Calculated properties

Formula; Space group; System; Theory; Remark; Result
Ru(0001) with 6.0 Cl per nm² on its terrace; -; etch step *RuCl + *Cl → RuCl2(g) (the Ru is an adatom, and takes Cl from the terrace), 1.01 nm² cell; r2SCAN+rVV10; "not checked against measurements; the open-shell product is less sure"; "energy of reaction with the products at infinite separation 4.00 eV; reaction energy of the product desorption step 3.91 eV; desorption energy of the gaseous product from its lowest adsorbed form found 4.53 eV"
cubic Si (silicon); Fd-3m; O interstitial at the (111) intrinsic stacking fault, defect charge 0, most favorable bulk site taken as zero; r2SCAN (VASP); not checked against measurements; "site energy ΔE for 2-fold Si coordination, 0.0 Å from the central plane of the planar defect -0.020 eV; site energy ΔE for 2-fold Si coordination, 1.6 Å from the central plane of the planar defect -0.013 eV; site energy ΔE for 2-fold Si coordination, 3.0 Å from the central plane of the planar defect -0.014 eV"